Q: What does harmonic transition-state theory on r2SCAN+rVV10//rev-vdW-DF2 give for the reaction Ru(C6H6)(chd)* → Ru(chd)* + C6H6* on Ru(0001) precovered with 1.3 chd per nm² (1.59 nm² cell, chd: 1,3-cyclohexadiene) (remark: the same calculation in rev-vdW-DF2 missed its lab check on clean surfaces' barriers; the search may have missed a lower arrangement of the layer; the path may rise further; any barrier to entering the layer is left out; only an estimate, as no saddle converged; may be too fast, as any rise to the separated fragments isn't counted)?
A: The log10 of the reaction probability per collision from the gas (300 °C, if the layer doesn't block it) is 0.0.

Task: estimate the r2SCAN+rVV10 result for the reaction Ru(tmm)(CO)3 → Ru(tmm)(CO)2* + CO* (Ru(tmm)(CO)3 = tricarbonyl(trimethylenemethane)ruthenium) at a full inhibitor layer of (dimethylamino)trimethylsilane (bound by SiMe3(NMe2) → SiC5H14N* + ½ H2; 1.8 per nm²), less one molecule per cell, on clean Pt(111) surface (surface cell area 1.67 nm²).
Answer: Bader charge of the reacting Ru atom at the transition state 0.69 e and Bader charge of the reacting C atom at the transition state 1.03 e

Task: estimate the RPBE//rev-vdW-DF2 result for the reaction NH3* + O* → NH2* + OH* on Ir(211) (remark: the barrier may be too low, as DFT didn't follow the whole path).
Answer: activation barrier from the separately adsorbed reactants 0.75 eV

Q: What does r2SCAN+rVV10//rev-vdW-DF2 give for H loss from Mo(N(CH3)2)4* to give Mo(CH3NCH2)(N(CH3)2)3* and H* on Mo(110) in the presence of 9.1 C adatoms per nm² (supercell area of 1.75 nm²) (remark: the same calculation in rev-vdW-DF2 missed its lab check on clean surfaces' barriers; the surface itself rearranges; the layer rearranges into a lower form than its reference; it may split as it lands; the layer has a lower arrangement that the search missed; counts from the reactant's rearranged layer; may include a further rebuilding of the surface)?
A: The activation barrier from the adsorbed reactant is 0.87 eV.

Q: What does ωB97M-V//ωB97X-D3(BJ) give for the gas-phase dissociation Ti(OMe)4(OH2)⁺ → Ti(OMe)4 + H2O⁺ (remark: not checked against measurements)?
A: The dissociation energy at 0 K is 4.46 eV.

Task: estimate the r2SCAN + dilute-defect thermodynamics result for Zr vacancy in ZrSi [Cmcm] (remark: not checked against measurements).
Answer: effective formation energy at low temperature (stoichiometric crystal) 2.27 eV

Task: estimate the r2SCAN on r2SCAN+rVV10 geometries result for a C atom (in C4H11HfN2; bonded to 2 H, N and Hf) of the adsorbed product of the step O-Hf(NMe2)3* → O-Hf(NMe2)(NMeCH2)* + HNMe2 (earlier: Hf(NMe2)4 binds at O-H and loses NMe2 as HNMe2) on hydroxylated monoclinic HfO2(-111), with 2.3 terminal OH and 2.3 bridging OH per nm² (coverage 0.76 per nm²) (remark: the product may have lower forms).
Answer: Bader charge of C (ground state) -0.16 e, Bader charge of C (with the core hole, counting its charge) -0.88 e and adsorbate's gain of Bader electrons with the core hole (which overstates the charge transfer) 0.24

Q: What does LAK on r2SCAN geometries give for an In atom (bonded to 6 O; 3.88 Å from the defect) at an O vacancy (charge 0; the missing O was bonded to 1 Ga and 2 Zn; nearest metals Ga at 1.4 Å, Zn at 1.8 Å, Zn at 1.9 Å, Ga at 2.9 Å and Ga at 3.0 Å) in amorphous InGaZnO4 (cooled at 3 K/ps) (remark: such values missed their lab check, which had only other elements; a learned potential made the glass)?
A: The quadrupole coupling C_Q of ¹¹⁵In is 184 MHz.

Task: estimate the PBE0-D3(BJ)//ωB97X-D3(BJ) result for Cl atom loss from gaseous LaCl3(C2H4) to form LaCl2(C2H4) (remark: not checked against measurements).
Answer: bond dissociation energy at 0 K 4.59 eV

Q: What does a collision-limit estimate on ωB97M(2)//PBE0-D3(BJ) give for the gas-phase reaction CdBr2 → CdBr + Br (remark: not checked against measurements)?
A: The log10 of an upper bound on the high-pressure rate constant in s⁻¹ (200 °C) is -20.0, the log10 of an upper bound on the high-pressure rate constant in s⁻¹ (300 °C) is -13.5 and the log10 of an upper bound on the high-pressure rate constant in s⁻¹ (400 °C) is -8.9.

Q: What does PBE0-D3(BJ)//ωB97X-D3(BJ) give for the gas-phase ion-pair formation e⁻ + InH2Et → InH2⁻ + C2H5⁺ + e⁻ (remark: not checked against measurements)?
A: The thermochemical threshold energy at 0 K is 9.22 eV.

Q: What does PBEsol + Boltzmann transport with electron-phonon scattering give for rock-salt YP [Fm-3m] (remark: the same calculation in r2SCAN missed its lab check on Hall coefficients for a constant mean free path; may not be converged)?
A: The ordinary weak-field Hall coefficient at 295 K (negative if electron-like) is -0.847 ×10⁻¹⁰ m³/C and the phonon-limited Hall mobility at 295 K is 4.4 cm²/(V s).